| crystal | system | method | remark | result |
|---|---|---|---|---|
| Cr_W–V_S complex in free-standing monolayer 2H-WS$_{2}$ | - | HSE06 hybrid DFT | a hybrid suits the metal reservoir poorly; a lower bound, as the guest's own compounds aren't counted; not checked against measurements | formation energy when neutral (W-rich, with Cr from bcc Cr) 2.92 eV; formation energy when neutral (S-rich, with Cr from bcc Cr) 1.55 eV |
| aqueous cleavage of the Si-N bond of SiH-NH at a corner of the cage Si4(NH)6, whose other corners bear H (a cluster model of silicon nitride) by acid hydrolysis with H3O⁺ | with 3 extra explicit water molecules and 1 M etchant, via an associative route | ωB97M-V/C-PCM//B3LYP-D4 | this method missed its lab check; a structure keeps a stray imaginary mode | Gibbs energy of the second intermediate relative to the separated reactants (adduct, 25 °C) -33.4 kJ/mol |
| a-InGaZnO$_{4}$ (low density, 5.53 g/cc) | O atom (bonded to 2 In and 1 Ga; 3.26 Å from the defect) at interstitial H (charge -1; as a hydroxyl; nearest metals In at 2.6 Å, In at 2.7 Å, In at 2.9 Å, Ga at 3.1 Å and In at 3.3 Å) | r2SCAN meta-GGA | not checked against measurements; a learned potential made the glass; metals trap two of the electrons, and in HSE06 such forms are almost never as stable as charge +1; without the cell's charged background, about 0.2 eV higher per unit of positive charge; with the core hole its sign may differ | initial-state O 1s binding-energy shift (relative to its element's mean in the defect-free film) -0.43 eV; initial-state O 1s binding-energy shift (relative to the same atom without the defect) -0.35 eV |
| beta-Si$_{3}$N$_{4}$ | silicon-site arsenic (As$_\text{Si}$), overall spin moment 1 μB when the defect charge is 0, 0 μB when it is -1, metastable arrangement when it is 0 | r2SCAN meta-GGA | it has rearranged away from the named sites; one charge is never the lowest (negative U); such barriers missed their lab check, and real ones can be far lower | classical capture barrier from the configuration-coordinate curves (electron capture at charge 0) 2.22 eV; Marcus capture barrier (hole capture at charge -1) 0.04 eV |
| an O vacancy near the interface of orthorhombic Hf0.5Zr0.5O2(100) on amorphous SiO2 | 1.8 Å into the orthorhombic Hf0.5Zr0.5O2 from interface 2, at a site bonded to 1 Hf + 2 Zr | TASK | one site in one model; not converged with the cell's size; the same calculation in HSE06 missed its lab check | effective correlation energy U (charge +1) 0.19 eV |
| lone antimony atom on a free-standing one-layer 1H-WS$_{2}$ membrane with one vacant S column (two S atoms missing) | - | r²SCAN+rVV10 | not checked against measurements | barrier to pass through the sheet from where it lands 4.37 eV |
| H-capped Si(111) with H bonded 1:1 to the top-layer Si atoms | O atom (in ClMoO2; bonded to Mo; one of 2 alike) of the adsorbed product of the step Si-H* + MoO2Cl2 → Si-MoO2Cl* + HCl, adsorbed at an areal density of 0.87/nm² | r²SCAN on r²SCAN+rVV10 geometries | the product may have lower forms; less sure, as electrons probably drifted into a level that the hole pulls down | Bader charge of O (with the core hole, counting its charge) -0.55 e; adsorbate's gain of Bader electrons with the core hole (which overstates the charge transfer) 0.64 |
| Al$_{3}$Sc | B step edge (close-packed, triangular microfacet) on the (111) face, L12 structure, unreconstructed, one layer high, from the vicinal (221) surface with terraces 8.3 Å wide, lowest-energy edge termination in PBEsol at midway chemical potentials, whose least coordinated atom is Sc with 7 neighbours, with 0.33 more Sc atoms per period than the crystal and its terraces would have, for the Sc atom with 9 neighbours within 3.46 Å | DFT (PBEsol) | - | outward displacement from the bulk site (normal to the vicinal surface) 0.01 Å; mean change in its bond lengths from the bulk -0.2 %; centre of its occupied d states (relative to the Fermi level) -1.45 eV |
| reaction Ru(dmpd)2* + O* → Ru(dmpd)* + CH3C(CH2)CHC(CH2)(CH3)O* on Ru(10-15) | dmpd: 2,4-dimethylpentadienyl | harmonic transition-state theory on optB88-vdW//rev-vdW-DF2 | the same calculation in rev-vdW-DF2 missed its lab check on barriers; a much lower path may exist; only an estimate, as no saddle converged | log10 of the forward rate constant in s⁻¹ (200 °C, per site at unit coverages) -12.8; log10 of the forward rate constant in s⁻¹ (300 °C, per site at unit coverages) -7.9; log10 of the forward rate constant in s⁻¹ (400 °C, per site at unit coverages) -4.5; log10 of the backward rate constant in s⁻¹ (300 °C, per site at unit coverages) -12.5 |
| a-In–Ga–Zn–O with cation ratio In:Ga:Zn = 1:3:6 | 42 Zn atoms, defect-free, melt-quenched sample 4 | r²SCAN with semicore states | such values missed their lab check; a learned potential made the glass | mean size of the quadrupole coupling C_Q of ⁶⁷Zn (over all) 23.5 MHz; mean size of the quadrupole coupling C_Q of ⁶⁷Zn (over the 33 bonded to 4 O) 23.5 MHz; mean size of the quadrupole coupling C_Q of ⁶⁷Zn (over the 7 bonded to 5 O) 19.3 MHz |
| coincidence interface of Al3Sc(111) with N-terminated wurtzite AlN(000-1) | near-coincidence 4:13 cell, rotated through 13.9°, AlN layer under 3.2% and 3.2% in-plane strain | r2SCAN meta-GGA | an idealized interface; a lower structure may exist | shortest Al-Al distance across the interface 2.93 Å; shortest Al-N distance across the interface 1.93 Å; shortest Sc-Al distance across the interface 3.04 Å; shortest Sc-N distance across the interface 2.09 Å |
| gaseous CrBr4 | name: chromium tetrabromide | r²SCAN-D4//ωB97X-D3(BJ) | not checked against measurements; the double hybrid and the other functionals disagree | vertical ionization energy 9.29 eV |